Formula & Space group & System & Functional & Result \\
\hline
hexagonal MoP$_{2}$Se$_{2}$ & P6$_{3}$/mmc & anion: P & r²SCAN+D4 & hydrolysis reaction energy ΔE for PH$_{3}$ generation -0.70 eV per H₂O \\
Mg3MnSe4 & P-43m & - & r²SCAN+rVV10 & ΔH$_{f}$ -1.30 eV/atom \\
tetragonal BeMgS$_{2}$ & I$\bar{4}$2d & - & r²SCAN, of the electrons alone & real part of the refractive index 2.088; birefringence magnitude 0.002 \\
Ag3SI & R3 & - & r²SCAN+rVV10 & CBM effective mass 0.21 m_0 \\